First-principles data

Task: estimate the r2SCAN result for Mo substituting for Ti in AlB2-type TiB2 (P6/mmm) (1 in 8).
Answer: energy of substitution 2.09 eV

Task: estimate the r2SCAN result for RuAl2 (110) (No. 139) (17.8 Å thin film).
Answer: surface formation energy 1.93 J m-2

Q: What does PBEsol give for Li4Mg4AsP3 (No. 215)?
A: The cell volume per atom is 18.1 Å³ per atom.

Q: What does PBEsol give for PtAgCuZn (110) (No. 25) (6.7 Å thin film)?
A: The electronic DOS in a window of about ±0.2 eV centered on the Fermi energy is 0.442 states/eV per atom.

Q: What does MACE-MPA-0 (machine-learned potential) give for HfTi2VO8 (No. 6)?
A: The bulk modulus K is 104 GPa.

Q: What does LDA give for the (111) surface of Co (Fm-3m) (16.2 Å film)?
A: The magnetic moment is 1.63 Bohr magnetons per atom.

Task: estimate the PBEsol result for MnP-type nickel monosilicide (100) (5.1 Å thin film).
Answer: E_vac − EF 4.94 eV
Experiment gives NiSi (Pnma) a work function of 4.82 eV.

Q: What does r2SCAN give for In2Ga2AlP2As3 (No. 8)?
A: The conduction-band effective mass is 0.08 m0.

Q: What does MACE-MPA-0 (machine-learned potential) give for EuAg2Au3 (No. 191)?
A: The Debye temperature from elastic wave velocities is 179.4 K.

Task: estimate the PW91 result for neutral H at an interstitial site in Al3BN4 (No. 111) (32-atom simulation cell, +2.4% equibiaxial strain parallel to (001)).
Answer: total spin magnetic moment of the cell 0.969 μB and largest local magnetic moment (spin contribution) 0.250 μB

Q: What does optB88-vdW give for a (101) film of PtS (about 9 Å thick)?
A: The valence band maximum below the vacuum level is 5.65 eV.

Task: estimate the PBEsol result for the (110) surface of Hf2CN (P4/mmm) (6.8 Å film).
Answer: E_vac − EF 2.90 eV

Task: estimate the LDA result for an ultrathin sheet of ordered GaTe0.5Se0.5 (No. 8) (2 monolayers) (remark: doubtful).
Answer: valence band maximum below the vacuum level 5.40 eV

Q: What does PBEsol give for a Zr substitutional on Ta in Li2TaNbO6 (No. 146) (1/4 substitution)?
A: The total spin magnetic moment of the cell is 1 μB and the largest local magnetic moment (spin contribution) is 0.086 μB.

Task: estimate the PBEsol result for Al2GaAs3 (010) (No. 44) (12.2 Å thin film) (remark: doubtful: it includes the strain energy of another functional's geometry).
Answer: surface formation energy 0.84 J m-2

Task: estimate the PBEsol result for a Sb substitutional on Ge (4-fold site) in SnGe4SiN8 (No. 12) (1/8 substitution).
Answer: theoretical largest gap near EF 0.428 eV and theoretical ε(lowest unoccupied) − ε(highest occupied) 0.000 eV

Task: estimate the PBE result for ZrCuSiAs (100) (No. 129) (7.3 Å thin film) (remark: doubtful: it includes the strain energy of another functional's geometry).
Answer: surface formation energy 1.56 J m-2

Q: What does PET-OMat-S (machine-learned potential) give for indium (110) (No. 229) (5.4 Å thin film)?
A: The surface formation energy is 0.31 J m-2.
Experimentally, In (I4/mmm) has a mean surface energy of 0.63 J/m² (generally measured just below melting point).

Task: estimate the PBE+D3(BJ) result for a neutral Ta monovacancy in TaWSSe3 (No. 156) (vs. pure elements, 24 atoms/cell).
Answer: energy of formation 3.77 eV

Task: estimate the HSE06@PBE result for a neutral F self-interstitial in rutile zinc fluoride (supercell of 24 atoms) (remark: doubtful).
Answer: theoretical largest gap near EF 3.197 eV
Experimentally, undoped ZnF2 (P42/mnm) has a band gap of 7.0 eV.

Task: estimate the SevenNet-0+D3(BJ) (machine-learned potential) result for a neutral O monovacancy (next to 2 Zr) in PZT 50/50 (No. 38) (vs. pure elements, 30 atoms/cell).
Answer: energy of formation 5.17 eV

Q: What does PBEsol give for Pd5PtGe3 (010) (No. 38) (17.3 Å thin film)?
A: The surface formation energy is 1.54 J m-2.

Task: estimate the r2SCAN result for an ultrathin sheet of PtPdSe2TeS (remark: doubtful).
Answer: mh* (harmonic average over directions) 1.380 m0

Q: What does PBE+D2 give for an Al substitutional on Sn in 2H-tin disulfide (25% Al doping, -2.4% biaxial strain in the (0001) plane)?
A: The theoretical largest gap near EF is 1.016 eV and the theoretical ε(lowest unoccupied) − ε(highest occupied) is 0.000 eV.
Experiment gives undoped SnS2 (P-3m1) a band gap of 2.28 eV (single crystal, 300 K, indirect, XPS and IPES).

Task: estimate the LDA result for chalcopyrite copper gallium diselenide (110) (3.9 Å thin film).
Answer: E_vac − E_CBM 3.92 eV
In experiments on CuGaSe2 (I-42d), the electron affinity is 4 eV.

Q: What does PET-OMat-S (machine-learned potential) give for Hf2TiCN2 (P-3m1)?
A: The lowest optical-branch frequency at the BZ center (negative for an imaginary mode) is 112.3 1/cm.

Task: estimate the PBEsol result for lithium chloride (No. 71) (+1.5% biaxial strain in the (110) plane).
Answer: theoretical largest gap near EF 6.171 eV and theoretical ε(lowest unoccupied) − ε(highest occupied) 6.171 eV
In the lab, unstrained LiCl (Fm-3m) shows a band gap of 9.33 eV.

Q: What does PBE give for ZrNbC2 (No. 166)?
A: The cell volume per atom is 12.0 Å³ per atom.

Task: estimate the PBE0@PBE result for an ultrathin sheet of antimony triiodide.
Answer: theoretical energy gap 3.51 eV

Q: What does BLYP give for Sc3InAl2N6 (Cm)?
A: The theoretical energy gap is 1.28 eV.

Task: estimate the r2SCAN result for a (110) film of NiW (about 9 Å thick, with Mn for the outermost W).
Answer: magnetic moment 0.84 Bohr magnetons per atom

Q: What does LDA give for fluorite-type CoSi2 (Fm-3m)?
A: The E_form is -0.51 eV atom⁻¹.
As measured, it has a formation enthalpy of -102.9 kJ/mol, or -0.3555 eV/atom.